{"formula": "SiHCl3 adsorbed on Ge(100)-(2×1), with one Cl on each dimer atom", "case": "coverage 0.78 per nm², intact", "xc": "HSE06-D3//r2SCAN+rVV10", "remark": "not checked against measurements", "adsorption energy (negative if bound) [eV]": -0.36}
{"formula": "the aqueous oxidation of the Si-Si bond of SiH3-SiH3 (a cluster model of silicon) by H2O2", "case": "3 further explicit waters, etchant at 1 mol/L, an alternative to the lowest path found, multistep oxidation", "xc": "DLPNO-CCSD(T)/CBS//B3LYP-D4 plus ωB97M-V/SMD solvation", "remark": "this method missed its lab check", "Gibbs energy barrier at 25 °C (largest rise from the reactants or any minimum reached first) [kJ/mol]": 145.3}
{"formula": "clean Mo(110) surface", "case": "O atom (bonded to C and Si, and to Mo of the surface) of intact adsorbed SiMe3(OMe), coverage 0.89 per nm²", "xc": "r2SCAN ΔSCF on r2SCAN+rVV10 geometries", "remark": "its lab check passed, but had no case like this", "core-level O 1s binding energy (from the Fermi level, calibrated to one measured line) [eV]": 533.07}
{"formula": "a-In–Ga–Zn–O with cation ratio In:Ga:Zn = 2:1:1", "case": "In atom (with a share of the trapped electrons; neighbours O at 2.09, 2.31, 2.34, 2.48 and 2.59 Å; nearest metal In at 3.18 Å; 1.75 Å from the defect) at an O vacancy (charge 0; the missing O was bonded to 2 In and 1 Ga; nearest metals In at 1.6 Å, In at 1.8 Å, In at 2.7 Å, Ga at 2.8 Å and Ga at 3.4 Å)", "xc": "HSE06 ΔSCF on r2SCAN geometries", "remark": "not checked against measurements; a learned potential made the glass", "core-level In 3d binding-energy shift (relative to its element's mean in the defect-free film) [eV]": -0.07}